low-cristobalite SiO$_2$ (101) facet terminated by single silanols at 4.9/nm², C atom (in C7H11Ru; bonded to 2 H, C and Ru; one of 2 alike) of the adsorbed product of the step O-H* + Ru(EtCp)(dmpd) → O-Ru(dmpd)* + EtCpH (dmpd = 2,4-dimethylpentadienyl), coverage 0.61 per nm² | HSE06 ΔSCF on r2SCAN+rVV10 geometries (remark: its lab check passed, but had no case like this; the product may have lower forms) | C 1s binding energy (referenced to the vacuum level of the adsorbate-free surface, calibrated to one measured line): 289.76 eV